Q: What does PBE0-D3(BJ)//ωB97X-D3(BJ) give for the dissociation of IrHCl3 into IrHCl2 and Cl in the gas phase (remark: not checked against measurements)?
A: The BDE(0 K) is 2.46 eV.